Calculations on a Na interstitial defect (Naᵢ) in W₂C (space group P-31m) with r2SCAN meta-GGA (remark: not checked against measurements) yield a heat of solution of Na from bulk sodium of 6.27 eV.
With RPBE//rev-vdW-DF2, we obtain for the elementary step SiH₂I₂* → SiH₂I* + I* on RuSi(110) (CsCl structure, Ru/Si termination) precovered with 5.1 I nm⁻² (0.97 nm² cell) (remark: the barrier may be too low, as DFT didn't follow the whole path) a reverse reaction barrier with respect to separately adsorbed products of 1.15 eV and an E_TS − E(gas-phase reactant) of 2.06 eV.
Calculations on an O atom (bonded to 2 In and 1 Ga; 3.57 Å from the defect) at an O vacancy (charge +2; the missing O was bonded to 4 In; nearest metals In at 2.2 Å, In at 2.4 Å, In at 2.6 Å, In at 2.7 Å and In at 3.5 Å) in amorphous In-Ga oxide (In:Ga = 2:1) with LAK on r2SCAN geometries (remark: such values missed their lab check; a learned potential made the glass) yield a C_Q(¹⁷O) of 5.07 MHz.
Calculations on a 5-atom Fe cluster on α-cristobalite SiO2(101) with 4.9 single silanols per nm² (lowest form found, unreacted with the surface) with DFT (PBEsol) (remark: the same calculation in r2SCAN+rVV10 missed its lab check; may include a change of the surface itself; rests on an intact structure that is metastable against reacting with the surface) yield an energy cost of splitting off one atom as an isolated adatom of 3.18 eV.
With HSE06 ΔSCF on r2SCAN geometries, we obtain for an O atom (neighbours Zn at 1.94 Å (which has 4 O), Zn at 1.95 Å (4 O), Zn at 2.06 Å (4 O), In at 2.07 Å (5 O)) in amorphous In-Zn oxide (In:Zn = 1:2) (defect-free, quenched sample 6) (remark: not checked against measurements; a learned potential made the glass) a core-electron binding energy shift ΔCEBE of O 1s from the O mean in the defect-free film of 0.16 eV.
With r2SCAN ΔSCF on HSE06 geometries, we obtain for an O atom (bonded to 2 Al at 1.85 to 1.90 Å and 1 Ga at 1.92 Å; 4.5 Å from the defect's centre; 0.8 Å into the amorphous Al2O3 from the interface at the Ga face (0001) of GaN) at an N vacancy (charge +1; 1.5 Å into the GaN from the interface at the Ga face (0001) of GaN) in a stack of Al₂O₃/GaN(0001) interface (remark: atoms' shifts narrowly missed their lab check; one small model of the interface; the glass has partly ordered; includes a wider rearrangement of the stack; atoms move off their sites) a core-level shift (CLS) of O 1s from its mean binding energy inside the pristine (defect-free) amorphous Al₂O₃ of -0.93 eV.
With LAK with a full core hole on r2SCAN geometries, we obtain for an O atom (neighbours Ga at 1.90 Å (which has 4 O), Ga at 1.99 Å (5 O), In at 2.14 Å (6 O), In at 2.60 Å (5 O); 2.51 Å from the defect) at an O vacancy (charge 0; the missing O was bonded to 1 In and 2 Ga; nearest metals Ga at 1.3 Å, In at 1.9 Å, Ga at 2.0 Å, Zn at 3.3 Å and Ga at 3.4 Å) in non-crystalline In–Ga–Zn oxide with [In]:[Ga]:[Zn] = 1:4:1 (1 eV broadening, energy scale calibrated to ZnO's measured peak) (remark: such values missed their lab check; a learned potential made the glass) an E_onset (O K-edge, σ = 0.25 Mb) of 531.53 eV, a centroid energy of the O K-edge absorption spectrum between 528 and 548 eV of 538.67 eV, an E_peak (O K-edge XAS, peak 1 of 4) of 533.6 eV, an O K-edge NEXAFS peak energy (2nd peak out of 4) of 537.6 eV, an O K-edge photoabsorption peak location (no. 3 of 4) of 539.7 eV and a position of the 4th of 4 absorption peaks at the O K edge of 542.4 eV.
With PBEsol on HSE06 geometries, we obtain for the N-Zr pair (NO–ZrAl) in alpha-Al₂O₃ (charge -1, spin 1/2, about C1 symmetry, nucleus: Zr with 1 N at 2.06 Å and 5 O at 2.07 to 2.22 Å, part of the defect and with the most spin) (remark: hardly checked against measurements for such a metal; much of the isotropic part may be the PAW potential's error; the isotropic part is numerically unsure by about 3 MHz; the orbital term is left out, and may be large; the isotropic part lacks core polarization) an a_iso(⁹¹Zr) of 95.6 MHz.
Calculations on a Zn atom (bonded to 4 O and 1 H; to 4 O without the defect; 1.75 Å from the defect) at an O vacancy with one H 4.8 Å away (charge -1; as H on metal; the missing O was bonded to 1 In and 2 Zn; the metals nearest to the vacant site are In at 1.4 Å, Zn at 2.0 Å, Zn at 2.5 Å, Zn at 3.1 Å and Zn at 3.3 Å) in non-crystalline In–Ga–Zn oxide with [In]:[Ga]:[Zn] = 1:1:2 with r2SCAN meta-GGA (remark: not checked against measurements; a learned potential made the glass; metals trap two of the electrons, and in HSE06 such forms are almost never as stable as charge +1; without the cell's charged background, about 0.2 eV higher per unit of positive charge; with the core hole its sign may differ) yield a Zn 1s binding energy shift in the initial-state approximation, relative to the Zn mean in the pristine film of 0.57 eV and a change in the atom's initial-state Zn 1s binding energy on introducing the defect of 0.51 eV.
Calculations on Nb adatom at a close-packed Au(100) step with transition-state theory on r2SCAN+rVV10 (remark: this method missed its lab check on barriers; a lower site may have been missed; the adatom is metastable, as it's lower once it enters or rearranges the surface; the prefactor is assumed, and may be tenfold off) yield a hopping rate per path along the step edge, at its foot, at 25 °C of 48000 s⁻¹, a hopping rate per path along the step edge, at its foot, at 100 °C of 2.6e+06 s⁻¹, a hopping rate per path along the step edge, at its foot, at 250 °C of 2.6e+08 s⁻¹ and a hopping rate per path along the step edge, at its foot, at 400 °C of 3.6e+09 s⁻¹.
Calculations on the reaction MoCp2Cl2* + Al* → MoCp2Cl* + AlCl* on Mo(110) precovered with 14.3 Al per nm² (1.75 nm² cell) with r2SCAN+rVV10//rev-vdW-DF2 (remark: the same calculation in rev-vdW-DF2 missed its lab check on clean surfaces' barriers; the barrier may be too high, as the path starts above the reactants' lowest state; a lower path, on which other bonds change too, may exist; it binds differently on the clean surface; the clean surface's cell may differ in width) yield an E_TS(covered) − E_TS(clean), both relative to the gas phase of 2.83 eV.
With optB86b-vdW on r2SCAN geometries, we obtain for W migration by the vacancy mechanism in IrAl (space group Pm-3m) (on Al's site, paired with a vacancy of Al) (remark: not checked against measurements; activation energies built on it missed their lab check) a migration barrier in all three dimensions of 3.48 eV and an E_saddle,max (solute hops) − E_min (solute–vacancy pair) of 3.48 eV.
Calculations on Nb on Ga's site in β-Ga2O3 (space group C2/m) (on the Ga site with 6 O neighbours at a mean 2.00 Å, net spin 0 μB at charge +2 and 1 μB at charge +1) with r2SCAN meta-GGA (remark: the host also self-traps holes; such energies were too low in their lab check) yield an E_em for hole capture at q = +1 (vertical, if radiative) of 1.35 eV.
Calculations on the Ge-Mg pair (GeC–MgC) in cubic diamond (C) (charge -1, spin 1/2, about Cs symmetry) with r2SCAN on HSE06 geometries yield a net spin magnetization summed over all C sites of 0.97 electrons, a net spin magnetization summed over all Ge sites of 0.01 electrons and a net spin magnetization summed over all Mg sites of 0.02 electrons.
Calculations on a freestanding 0.71-nm-thick (111)-oriented thin film of Ag (space group Fm-3m) (3 atomic layers, with 6.9 N atoms/nm² adsorbed in an ordered layer on the top face, 300 K, current along [1-21]) with RPBE on rescaled r2SCAN geometries (remark: not checked against measurements) yield a ballistic conductance per unit width at E − E_F = -0.2 eV of 4.93 G₀/nm, a ballistic conductance per unit width at E − E_F = -0.1 eV of 4.67 G₀/nm, a ballistic conductance per unit width at E − E_F = +0.1 eV of 3.32 G₀/nm and a ballistic conductance per unit width at E − E_F = +0.2 eV of 3.83 G₀/nm.
With transition-state theory with Eckart tunneling on CCSD(T)//ωB97X-D3(BJ), we obtain for the abstraction Zn(C₂H₅)₂(g) + O(g) → Zn(C₂H₄)(C₂H₅)(g) + OH(g) (remark: this method's rates of abstraction were about tenfold off measurements; in ωB97M-V at 300 °C it's limited by collisions, so only an upper bound; overstated, as the saddle lies below the reactants; the pair may be trapped as a complex; its basis overbinds saddles with such heavy atoms, so the barrier is probably too low) a log₁₀ of the second-order rate constant (cm³ molecule⁻¹ s⁻¹) in the infinite-pressure limit at 100 °C of -9.2, a log₁₀ of the second-order rate constant (cm³ molecule⁻¹ s⁻¹) in the infinite-pressure limit at 200 °C of -9.2, a log₁₀ of the second-order rate constant (cm³ molecule⁻¹ s⁻¹) in the infinite-pressure limit at 300 °C of -9.1 and a log₁₀ of the second-order rate constant (cm³ molecule⁻¹ s⁻¹) in the infinite-pressure limit at 400 °C of -9.1.
Calculations on a C atom (bonded to 3 H and C; one of 3 alike) of intact adsorbed dicobalt hexacarbonyl tert-butylacetylene on bare Rh(111) (coverage 1.01 per nm²) with r2SCAN+rVV10 (remark: partly dissociated, with a bond stretched by over 18%; at best metastable, as a reacted form is lower) yield a C-H bond distance of 1.09 Å, a carbon–carbon bond length of 1.54 Å and a vertical distance above the highest heavy atom of the adsorbate-free surface of 4.1 Å.
With RPBE//rev-vdW-DF2, we obtain for N₂H₄(ads) → NH₂NH(ads) + H(ads) on Ir(111) with 1.9 nm⁻² of preadsorbed hexafluoroacetylacetonate (1.61 nm² cell, hfac: hexafluoroacetylacetonate) (remark: the barrier may be too high, as the path starts above the reactants' lowest state; the clean surface's cell may differ in width) an E_TS(covered) − E_TS(clean), both relative to the gas phase of 0.10 eV.
With r2SCAN+rVV10, we obtain for H₂O₂ on unpassivated, bare Cu(100) (coverage 0.99 per nm², reacted: split into 2 × OH (on Cu), 1 O-O bond opened) (remark: this method missed its lab check; other products may be lower) a reactive adsorption energy from the gas (negative if exothermic) of -4.58 eV.
With HISS, we obtain for H_i in the interfacial region of SiO₂ on Ge(001) (1.0 Å into the amorphous SiO2 from interface 2, bonded to 1 O at charge +1, bonded to 1 Ge at charge -1) (remark: one site in one model; its rebonding leaves an atom further out short of a bond; its depth differs with its charge; the same calculation in HSE06 missed its lab check) an E(+1/-1) − E_V, with E_V of Ge of 0.74 eV.
With LAK on r2SCAN geometries, we obtain for ZnTe (space group F-43m) doped with N to 1.1×10²¹ cm⁻³ (6.25% substitution of Te) (periodic array of neutral dopants, at the undoped r2SCAN+rVV10 lattice, no spin-orbit coupling) (remark: not checked against measurements) a depth of the Fermi level below the VBM of 0.205 eV and a depth of the Fermi level below the CBM of 1.723 eV.
Calculations on the aqueous conversion of [Co(C7H3NO4)(H2O)3] (distorted octahedral, quartet, ligand bound by 2 carboxyl O and 1 ring N) to [Co(C7H3NO4)(H2O)4] (octahedral, quartet, ligand bound by 1 carboxyl O and 1 ring N) (balanced by liquid water; ligand, in any protonation state: dipicolinate) with ωB97M-V/SMD//B3LYP-D4 with no outer waters (remark: not checked against measurements) yield a standard Gibbs energy change (ΔG°, 25 °C) of 16.5 kJ mol⁻¹.
Calculations on the reaction HCl(g) → HCl(surface, split or whole) on (000-1) face of 4H-SiC with one H on each top C atom, after adsorbing 6.1 HCl units per nm² (0.98 nm² cell) with HSE06//r2SCAN+rVV10 (remark: r2SCAN+rVV10 missed its lab check on metals; a rebuilt layer, which a real surface needn't reach; on the hexagonally stacked one of this polytype's two terraces) yield a mean differential reaction energy over the range from zero to this coverage of -0.38 eV and an average ΔE of reaction over the coverage range from 4.1 per nm² to the present coverage of -0.33 eV.
With r2SCAN+rVV10, we obtain for S-doped wurtzite Zn₀.₆₇Mg₀.₃₃O (2.08% anion substitution) (stress-free, one quasi-random Zn32Mg16O47S cell, lowest unconstrained path found for polarization reversal in 48 formula units) a transition-state volume per cation of 22.71 Å³, a c/a ratio in the transition-state geometry of 1.309 and a calculated band gap (at the transition state) of 2.0 eV.
Calculations on an H on metal at an O vacancy holding one H (charge -1; with two electrons trapped on metals) in amorphous In-Ga oxide (In:Ga = 1:5) with HSE06 on r2SCAN geometries (remark: such values missed their lab check, which had only other elements; a learned potential made the glass; some sites may ionize in a larger cell; some sites aren't minima in HSE06; some sites include a lasting rearrangement of the glass; most sites are probably less stable than at charge +1) yield a mean magnitude of the nuclear quadrupole coupling constant C_Q of ²H over the 8 sites bonded to 1 In and 1 Ga of 0.073 MHz.
With r2SCAN meta-GGA, we obtain for diamond (space group Fd-3m) doped with 0.781 at.% substitutional arsenic on carbon sites (1.4×10²¹ atoms/cm³) (periodic array of neutral dopants, at the undoped r2SCAN lattice, no spin-orbit coupling) (remark: not checked against measurements) an E_F − E_CBM of the pure host at equal electron concentration with a homogeneous compensating background charge of 0.272 eV.
With rev-vdW-DF2, we obtain for CNH on Al-terminated NiAl(100) (remark: this method missed its lab check) a formation energy E_f with respect to gaseous CH₄, NH₃ and H₂ of 0.88 eV.
Calculations on a neutral As atom on C's site in hydrogen-terminated diamond (001) (2×1) surface (1.01 nm² cell) with rev-vdW-DF2//r2SCAN+rVV10 (remark: r2SCAN+rVV10 missed its lab check; a carrier lies partly on the slab's underside; its electronic state is in doubt; may include the trapping of the dopant's carrier) yield a segregation energy from the ninth to the third atomic layer (between the dimer rows), negative if favourable of -2.18 eV, a ΔE_seg (L9 → L3, sub-dimer-row site), <0 favourable of 0.21 eV, a segregation energy from the ninth to the fourth atomic layer (between the dimer rows), negative if favourable of -1.26 eV, an E_seg(9→4), site below a dimer row, negative = favourable of 0.66 eV and an energy change on moving the atom from the ninth to the sixth layer of -0.05 eV.
With r2SCAN meta-GGA, we obtain for vacancy-assisted Rh migration in VN (space group P-6m2) (on N's site, paired with a vacancy of N) (remark: not checked against measurements; an upper bound; activation energies built on it missed their lab check) a migration barrier within the (001) plane of 3.90 eV and an upper bound on the barrier to 3D long-range migration, E_m of 3.98 eV.
With LDA on r2SCAN+rVV10 geometries, we obtain for a shorted capacitor of tetragonal (P4mm) BaTiO3 (001) between Fe(001) electrodes (16 cation planes thick, ending in TiO2 below and BaO above, bcc Fe strained to fit the film, abrupt single-domain model, polarized away from the top interface) (remark: the same calculation in HSE06 missed its lab check; carriers spilled into the film in r2SCAN+rVV10, so barriers and fields reflect a pinned band edge, not the interface) an electron barrier height for polarization directed away from the interface of -0.16 eV, an electron injection barrier at the electrode to which the polarization points of -0.16 eV, a p-type SBH (polarization away from the interface) of 1.94 eV and a hole Schottky barrier height with polarization pointing toward the interface of 1.93 eV.
Calculations on a short-circuited NiAl(110)/wurtzite AlN(0001)/NiAl(110) capacitor (8 cation planes thick, CsCl-type NiAl strained to fit the film, abrupt single-domain model, polarized from bottom to top, with one N moved from the film's outermost layer into the electrode at the bottom interface, one per 42 Å², neutral cell) with PBEsol on r2SCAN+rVV10 geometries (remark: not checked against measurements; the electrode is strained by up to 6.0%; an electrode reconstructed) yield a film-to-electrode N transfer energy ΔE of 3.50 eV.
Calculations on the ligand transfer F* + Zn(acac)2 → acac* + ZnF(acac), which hands acac to the added Al atom (originally bonded to 5 F) on α-AlF3(01-12) with one added AlF3 unit (1.92 nm² cell) with rev-vdW-DF2//r2SCAN+rVV10 (remark: not checked against measurements; the product has a lower form) yield a reaction energy ΔE = E(separated products) − E(separated reactants) of 0.21 eV.